DFT results

V5Pb (space group Cmmm, No. 65) / HISS+SOC / atomic volume 14.5 Å³ per atom
ordered In0.5Al0.25Ga0.25S (space group C2, No. 5), at 6 GPa / PET-OMat-S (machine-learned potential) (remark: doubtful: the cell's symmetry or starting geometry may have kept it from a lower structure) / atomic volume 20.6 Å³ per atom
Al8C2S7O (space group Cm, No. 8) / r2SCAN / atomic volume 18.6 Å³ per atom
ZrTaN2 (space group Pmma) / PBEsol / atomic volume 11.0 Å³ per atom
CsRb3Pd2H8 (space group P-4), at 1 GPa / r2SCAN / atomic volume 20.6 Å³ per atom
NiIrPt4Al8 (space group P2/m, No. 10) / PBEsol / atomic volume 14.9 Å³ per atom
AlInSi2O6 (space group P312) / HSE06+D3 / atomic volume 13.0 Å³ per atom
CsMg2I5 (space group C2, No. 5) / PET-OMat-S (machine-learned potential) / atomic volume 49.6 Å³ per atom